First-principles data

Q: What does r²SCAN ΔSCF on r²SCAN+rVV10 geometries give for a surface Pt atom (bonded to 9 Pt, and to N of the adsorbate; 0.2 Å above the adsorbate-free surface's top heavy atom; one of 2 alike) beside intact adsorbed SiMe2(NMe2)2 on pristine Pt(111) (coverage = 0.94/nm2) (remark: its lab check passed, but had no case like this)?
A: The binding energy of the Pt 4f7/2 photoemission line (zero at the Fermi level, calibrated using one measured line) is 71.12 eV, the Pt 4f7/2 binding energy shift relative to the substrate peak is 0.06 eV, the Pt 4f7/2 XPS shift due to initial-state effects, measured from the substrate's own peak is 0.05 eV and the relaxation contribution to the Pt 4f7/2 chemical shift with respect to the substrate peak is 0.01 eV.